PET-MAD-S 1.6 (machine-learned potential) gives TiTa2AlC2 [P3m1] (+1.12% shear strain between [11-20] and [0001]) a total energy per atom referenced to zero strain of 0.745 meV/atom and a shear component of the stress tensor of 1.636 GPa.

PBE+D3(BJ) predicts that AgLiSe [P4/nmm, No. 129] (biaxial ε∥ = +1%, (001) plane) has a total energy per atom referenced to zero strain of 1.229 meV/atom and an average in-plane normal stress (+ tensile, − compressive) of 0.898 GPa.

PBEsol gives t-ZrO₂ (biaxial ε∥ = -1.5%, (001) plane) a total energy per atom referenced to zero strain of 9.551 meV/atom and an average in-plane normal stress (+ tensile, − compressive) of -8.949 GPa.

GFN1-xTB (tight binding) gives Ga2AlBAs4 [P3m1] (-3% uniaxial strain along [1-100]) a total energy per atom referenced to zero strain of 5.366 meV/atom and a stress along the uniaxial loading direction (positive for tension) of -2.786 GPa.

LDA predicts that Ge4SSe3 [Pm] (-2% biaxial strain in the (001) plane) has a total energy per atom referenced to zero strain of 6.626 meV/atom and an average in-plane normal stress (+ tensile, − compressive) of -2.623 GPa.

PET-MAD-S 1.6 (machine-learned potential) gives delta′-Ti₂N (biaxial ε∥ = -0.8%, (001) plane) a total energy per atom referenced to zero strain of 2.048 meV/atom and an average in-plane normal stress (+ tensile, − compressive) of -3.332 GPa.

CHGNet 0.3.0 (machine-learned potential) predicts that orthorhombic Cu₃LaBa₂O₇ ((001) plane strained biaxially by +1.6%, remaining dimensions unchanged) has a total energy per atom referenced to zero strain of 5.626 meV/atom and an average in-plane normal stress (+ tensile, − compressive) of 3.854 GPa.

PET-OMAD-S (machine-learned potential) predicts that Al₂In₂PAs₃ [Cm, No. 8] ([010] axis strained uniaxially by -2.4%) has a total energy per atom referenced to zero strain of 3.772 meV/atom and a stress along the uniaxial loading direction (positive for tension) of -2.058 GPa.

CHGNet 0.3.0 (machine-learned potential) gives Al₂NP [R3m, No. 160] (biaxial ε∥ = -1.5%, (0001) plane) (remark: doubtful: it relaxed to a cell whose proportions differ from the given one's by over 8%) a total energy per atom referenced to zero strain of 1.843 meV/atom and an average in-plane normal stress (+ tensile, − compressive) of -1.776 GPa.

EAM (force field) gives AgCo [P3m1, No. 156] ((0001) plane strained biaxially by -1.5%, remaining dimensions unchanged) a total energy per atom referenced to zero strain of 6.985 meV/atom and an average in-plane normal stress (+ tensile, − compressive) of -5.411 GPa.

r2SCAN gives Zn₂SSe [Pmn2₁, No. 31] (biaxial ε∥ = +0.8%, (010) plane) a total energy per atom referenced to zero strain of 1.086 meV/atom and an average in-plane normal stress (+ tensile, − compressive) of 1.020 GPa.

PET-OMat-S (machine-learned potential) gives Nb₈As₃P₅ [Cm, No. 8] (biaxial ε∥ = +2%, (001) plane) a total energy per atom referenced to zero strain of 11.22 meV/atom and an average in-plane normal stress (+ tensile, − compressive) of 5.156 GPa.